| formula | case | method | remark | cation ⟨q$_{Bader}$⟩ in cation layer 7 [e] | cation ⟨q$_{Bader}$⟩ in cation layer 8 [e] |
|---|---|---|---|---|---|
| shorted thin-film capacitor of wurtzite-structured Al$_{0.67}$Sc$_{0.33}$N(0001) with Ti-terminated TiN(111) as top and bottom electrodes | 8 cation planes thick, ordered alloy with zigzag chains of the rarer cation, rock-salt TiN strained to fit the film, abrupt single-domain model, polarized from bottom to top, with one added H atom in the layer of cation plane 7 from the bottom, one per 55 Å², neutral cell, planes counted from the interface that the polarization points away from | r2SCAN+rVV10 | not checked against measurements; the electrode is strained by up to 5.6% | 2.22 | 1.68 |